Simulation summary

When Cd3 K5 O8 Rb5 in Cm is calculated with DFT-r2SCAN, the mean atomic volume is 20.7 Å^3/atom. We ran r2SCAN+U on Mn2TiO5 in Cmc21 and found that its mean atomic volume is 11.5 Å^3/atom. We ran DFT-r2SCAN on NaCuFe2S4 in Cm and found that its mean atomic volume is 22.0 Å^3/atom. We ran r2SCAN+D4 on Bi1 Ir1 Ti1 in F-43m and found that its mean atomic volume is 20.3 Å^3/atom. When Fe1 Li1 O2 in P6_3mc is calculated with r2SCAN+U, the mean atomic volume is 9.2 Å^3/atom. We ran DFT-PBEsol on Lu1 O4 U1 in P4/mmm and found that its mean atomic volume is 12.1 Å^3/atom. When F1 K2 O3 Ta1 in I4mm is calculated with r2SCAN+rVV10, the mean atomic volume is 15.1 Å^3/atom. When Be3 Cl2 O8 S2 in C222_1 is calculated with DFT-HSE06, the mean atomic volume is 18.5 Å^3/atom.